[r2SCAN+rVV10] perovskite (SrHfO3)_8 cell with 1 O missing and Y occupying 2 of the Hf positions, configuration: lowest-energy found, stress: none, space group: Pm (remark: not checked against measurements): normalized projection of the VBM onto O atoms = 0.88, normalized projection of the VBM onto Y atoms = 0.07, Y contribution to the conduction band minimum = 0.48, Sr contribution to the conduction band minimum = 0.25, O contribution to the conduction band minimum = 0.23
[r2SCAN+rVV10] CaHfO3 perovskite, epitaxial (111) film, +2% in-plane biaxial strain, P21/c symmetry (remark: not checked against measurements): normalized projection of the VBM onto O atoms = 0.94, normalized projection of the VBM onto Hf atoms = 0.05, Hf contribution to the conduction band minimum = 0.84, Ca contribution to the conduction band minimum = 0.08, O contribution to the conduction band minimum = 0.08
[r2SCAN+rVV10] SrTiO3 perovskite, film orientation: (110), biaxial strain: +1%, space group: Cc, No. 9 (remark: not checked against measurements; its symmetry isn't settled): normalized projection of the VBM onto O atoms = 0.98, Ti contribution to the conduction band minimum = 0.94
[r2SCAN+rVV10] anatase TiO2 supercell of 12 formula units with 2 Zn and 4 Ta substituting for Ti, lowest-energy arrangement identified, zero stress, space group P-1 (remark: not checked against measurements): normalized projection of the VBM onto O atoms = 0.75, normalized projection of the VBM onto Zn atoms = 0.19, Ti contribution to the conduction band minimum = 0.80, Ta contribution to the conduction band minimum = 0.11, O contribution to the conduction band minimum = 0.08
[r2SCAN+rVV10] TiO2:Al (rutile, 2 Al_Ti + 1 V_O in 16 f.u.), lowest arrangement found, (110) film at 0% biaxial strain, space group Fmm2 (remark: not checked against measurements; for one orientation of the dopants): normalized projection of the VBM onto O atoms = 0.98, Ti contribution to the conduction band minimum = 0.95, O contribution to the conduction band minimum = 0.05
[r2SCAN+rVV10] rutile-structured TiO2 with 1 aluminum substituted for titanium and 1 interstitially incorporated hydrogen per 8 formula units, (001) epilayer, -2% biaxial strain, most stable atomic arrangement identified, sp. gr. P1 (remark: not checked against measurements): normalized projection of the VBM onto O atoms = 0.97, Ti contribution to the conduction band minimum = 0.95, O contribution to the conduction band minimum = 0.05
[r2SCAN+rVV10] a (110) superlattice of perovskite SrTiO3 and BaTiO3, 1 and 1 cation planes in turn, stress-free, space group Pm (remark: not checked against measurements): normalized projection of the VBM onto O atoms = 0.99, Ti contribution to the conduction band minimum = 0.93, O contribution to the conduction band minimum = 0.05
[r2SCAN+rVV10] 8-formula-unit BaZrO3 perovskite supercell with 6 Ca substituted for Ba, one SQS realization, zero-stress geometry, s.g. P42mc (remark: not checked against measurements): normalized projection of the VBM onto O atoms = 0.95, Zr contribution to the conduction band minimum = 0.84, Ca contribution to the conduction band minimum = 0.09, O contribution to the conduction band minimum = 0.05
[r2SCAN+rVV10] perovskite SrZrO3 with 6 Ba for Sr in 8 formula units, one quasi-random cell, stress-free, space group P21/m (remark: not checked against measurements; its symmetry isn't settled): normalized projection of the VBM onto O atoms = 0.98, Zr contribution to the conduction band minimum = 0.87, O contribution to the conduction band minimum = 0.06, Ba contribution to the conduction band minimum = 0.05
[r2SCAN+rVV10] anatase TiO2 with 1 Be for Ti and 2 Ta for Ti in 8 formula units, lowest arrangement found, stress-free, space group P1 (remark: not checked against measurements): normalized projection of the VBM onto O atoms = 0.97, Ti contribution to the conduction band minimum = 0.93
[r2SCAN+rVV10] rutile TiO2 supercell (8 formula units) with 1 Sc and 1 Sb substituting for Ti atoms, lowest-energy arrangement identified, zero stress, space group C2/m (remark: not checked against measurements): normalized projection of the VBM onto O atoms = 0.98, Ti contribution to the conduction band minimum = 0.78, O contribution to the conduction band minimum = 0.14, Sb contribution to the conduction band minimum = 0.07
[r2SCAN+rVV10] 4-formula-unit SrTiO3 perovskite supercell with 1 Ba substituted for Sr, (001) film at +2% biaxial strain, space group Pmm2 (remark: not checked against measurements; functionals give different space groups; for one orientation of the dopants): normalized projection of the VBM onto O atoms = 0.99, Ti contribution to the conduction band minimum = 0.92, O contribution to the conduction band minimum = 0.06
[r2SCAN+rVV10] rutile TiO2 with 1 Al for Ti and 1 V for Ti in 16 formula units, lowest arrangement found, stress-free, space group Cm (remark: not checked against measurements): normalized projection of the VBM onto O atoms = 0.98, V contribution to the conduction band minimum = 0.67, Ti contribution to the conduction band minimum = 0.18, O contribution to the conduction band minimum = 0.15
[r2SCAN+rVV10] LaAlO3 perovskite, epitaxial (110) film, +2% in-plane biaxial strain, C2/c symmetry (remark: not checked against measurements): normalized projection of the VBM onto O atoms = 0.96, La contribution to the conduction band minimum = 0.88, O contribution to the conduction band minimum = 0.12
[r2SCAN+rVV10] Ruddlesden-Popper Sr2TiO4 with 2 Pb for Sr in 4 formula units, lowest arrangement found, stress-free, space group P-1 (remark: not checked against measurements): normalized projection of the VBM onto O atoms = 0.69, normalized projection of the VBM onto Pb atoms = 0.28, Ti contribution to the conduction band minimum = 0.92, O contribution to the conduction band minimum = 0.06
[r2SCAN+rVV10] rutile-structured TiO2 with 2 indium substituted for titanium and 2 interstitially incorporated lithium per 8 formula units, most favorable arrangement found, C2 symmetry, no external stress (remark: not checked against measurements): normalized projection of the VBM onto O atoms = 0.98, Ti contribution to the conduction band minimum = 0.81, In contribution to the conduction band minimum = 0.10, O contribution to the conduction band minimum = 0.08